Simulation summary

r2SCAN predicts that Sc6MgIn (No. 123) has a μ_0M_s of 0.23 T and a degree of spin polarisation at the Fermi energy of 55 %. r2SCAN gives LaAu2GeSi (No. 107) an intraband plasma frequency of 4.78 eV, a √⟨v_F²⟩ of 8.03 ×10⁵ m/s, a ρλ of 17.6 ×10⁻¹⁶ Ω m², a lowest plasma frequency ωp of 4.70 eV, a plasma frequency along the direction where it is highest of 4.82 eV and a ρ × λ (best axis) of 16.7 ×10⁻¹⁶ Ω m². r2SCAN gives ScZn2Si2 (No. 12) an absorption cross section per particle volume (C_abs/V) for a small sphere immersed in water, 400 to 700 nm of 12 μm²/μm³ and an absorption cross section per particle volume (C_abs/V) for a small sphere immersed in water, 700 to 1350 nm of 4.4 μm²/μm³. r2SCAN+rVV10 gives AcPdSb (No. 194) a principal EFG component Vzz at the Ac site of -2.20 ×10²¹ V/m², a ηQ(Ac) of 0.00, a principal EFG component Vzz at the Pd site of 15.5 ×10²¹ V/m², a ηQ(Pd) of 0.00, a magnitude of CQ(Pd) of 248 MHz and a highest nuclear quadrupole resonance frequency of palladium of 74.3 MHz. r2SCAN predicts that ZrPt2Cu (No. 123) has a reflectance (λ = 450 nm) of 50 %, a reflectance (λ = 550 nm) of 55 %, a reflectance (λ = 633 nm) of 51 % and a reflectance (λ = 650 nm) of 50 %. r2SCAN predicts that CaFe2SiC (No. 63) has a bulk elastic modulus of 115 GPa. r2SCAN predicts that Y6NiAl2 (No. 189) has a PDOS(EF) of yttrium 4d orbitals per eV per atom of Y of 0.75, a PDOS(EF) of nickel 3d orbitals per eV per atom of Ni of 0.26 and a PDOS(EF) of aluminum 3p orbitals per eV per atom of Al of 0.44. r2SCAN+U shifted to the HSE06 gap gives LaMo(PO4)2 (No. 164) an energy at which direct absorption first reaches 1 per micrometre of 4.04 eV, a calculated E_onset − Eg of 0.43 eV, an energy at which direct absorption first reaches 10 per micrometre of 4.93 eV, a direct absorption coefficient at 589 nm of 0.00 per μm and a maximum theoretical PV efficiency for a 0.5-micrometer-thick absorber (direct absorption only) of 0.1 %. r2SCAN gives Hf6NbZn5 (No. 71) a bare Drude plasma energy of 2.61 eV, a lowest of the three principal unscreened plasma energies of 2.35 eV, an energy of the lowest plasmon mode of 16.40 eV, a solar absorptance of an opaque sample of 45 %, a fraction of daylight transmitted by a 10-nm-thick film of 20 % and a hyperbolic window width of 0.00 eV. r2SCAN gives Zr2InGa2 (No. 127) a shortest Ga–Ga distance of 2.43 Å, a shortest In–Ga bond length of 2.76 Å and a shortest Zr–Ga bond length of 2.80 Å. r2SCAN predicts that Ti4IrS8 (No. 12) has a bulk elastic modulus of 85 GPa. r2SCAN predicts that Mg5Zr7 (No. 8) has a C11 of 109 GPa, a C12 of 51.6 GPa, a C13 of 32.3 GPa, a C22 of 121 GPa, a C23 of 28.1 GPa and a C33 of 143 GPa.